Calculated properties

1. CuPO4 in P21/c: r2SCAN mean Bader charge (Cu) 1.45 e, mean Bader charge (P) 3.87 e, mean Bader charge (O) -1.33 e
2. HfTiAs in I4/mmm: r2SCAN mean Bader charge (Hf) 1.23 e, mean Bader charge (Ti) 0.74 e, mean Bader charge (As) -1.97 e